DFT results

Q: What does PBEsol give for random substitution of aluminum by tantalum in NiAl (Pm-3m, #221) (24% of Al sites or 11.8 defects per 100 total sites, initial magnetic moments parallel)?
A: The mean size of an atom's magnetic moment is 0.00 μB and the largest size of an atom's magnetic moment is 0.02 μB.

Task: estimate the r²SCAN+rVV10//rev-vdW-DF2 result for Al(CH$_{3}$)$_{2}$Cl* → Al(CH$_{3}$)$_{2}$* + Cl* on Al/Ir-terminated IrAl(110) with 2.9 preadsorbed CH$_{2}$CHCH$_{2}$ per nm² (supercell area of 1.02 nm²) (remark: the same calculation in rev-vdW-DF2 missed its lab check on clean surfaces' barriers; the layer rearranges into a higher form than its reference, and a lower one may exist).
Answer: activation barrier from the adsorbed reactant 1.31 eV and energy of the transition state relative to the gas-phase reactant -0.81 eV

Q: What does HSE06 ΔSCF on r²SCAN+rVV10 geometries give for a surface N atom (bonded to H and 2 Si; 0.1 Å below the adsorbate-free surface's top heavy atom) beside reacted HBr (split into Br (on Si) and H (on N)) on bare β-Si3N4(10-10) (coverage 0.76 per nm²) (remark: its lab check passed, but had no case like this; other products may be lower)?
A: The core-level N 1s binding energy (from the vacuum level of the adsorbate-free surface, calibrated to one measured line) is 403.44 eV and the core-level N 1s binding-energy shift (relative to the substrate's own line) is -0.15 eV.

Task: estimate the HSE06 on r²SCAN geometries result for an O atom (bonded to 1 In, 1 Ga and 2 Zn at 1.89 to 2.36 Å) in amorphous In-Ga-Zn oxide (In:Ga:Zn = 2:1:2) (defect-free, quenched sample 5) (remark: such values missed their lab check; a learned potential made the glass).
Answer: quadrupole coupling C_Q of ¹⁷O 3.02 MHz